formula  symmetry  case  method  result
ordered Zr0.5Hf0.5S1.5Te0.5  P3m1, No. 156  +1% biaxial strain in the (0001) plane, other dimensions held  r2SCAN+rVV10  mean density of states in a window of roughly ±0.2 eV centred on E_F 0.200 states/eV per atom; E(ε) − E(0) 2.190 meV per atom; ⟨σ_∥⟩ (tension positive) 1.434 GPa
Ni3ZnC  Pm-3m  +1.6% biaxial strain in the (001) plane  CHGNet 0.3.0 (machine-learned potential)  wavenumber of the lowest-lying optical phonon at the Brillouin zone centre (negative if imaginary) -69.78 cm-1